Computed values

Calculations on a slab model of the monoclinic ZrO2 (001) surface (P21/c, free-standing, 6 cation layers) (at -1.5% biaxial strain, bare) with HSE06 on r²SCAN+rVV10 geometries (remark: not checked against measurements; the k-mesh can miss a band edge) yield an EA (bulk band edge, mean of both faces) of 3.23 eV.
Calculations on a free-standing (112) film of 8 cation layers cut from tetragonal (P42/nmc) Hf0.5Zr0.5O2 (indexed on a 3.6 × 3.6 × 5.2 Å cell, Hf and Zr in alternate planes, with 3 × (O replaced by NH) on each face per 37 Å² cell) with r²SCAN+rVV10 (remark: not checked against measurements; sensitive to the arrangement of H; the k-mesh can miss a band edge) yield an EA (bulk band edge, mean of both faces) of 0.76 eV.
With HSE06 on r²SCAN+rVV10 geometries, we obtain for a slab model of the monoclinic HfO2 (010) surface (P21/c, free-standing, 4 cation layers) (bare) (remark: not checked against measurements; it may have no barrier to the lower form; only metastable; the k-mesh can miss a band edge) an EA (bulk band edge, mean of both faces) of 3.21 eV.